Formula & System & Theory & Remark & Zero-point vibrational energy (ZPVE) correction to the forward barrier height, with H [eV] & ZPE correction to the forward barrier (D) [eV] & ΔE_ZPE,rev (H) [eV] & Zero-point energy correction to the reverse barrier for deuterium [eV] & ZPE(final state) − ZPE(initial state), H isotope [eV] & Zero-point energy correction to the reaction energy, with deuterium [eV] \\
\hline
nitrided SiO2/Si(001) & Si dangling bond (backed by three Si, a centre of the Pb family) near the interface, 1.0 Å into the Si from interface 1, total charge 0, reaction: Si• + H2 → Si-H + H & r²SCAN & one path at one site in one model; the released atom ends up bonded, not free; only H's modes are counted; the same calculation in HSE06 missed its lab check & -0.125 & -0.088 & -0.143 & -0.101 & 0.018 & 0.013 \\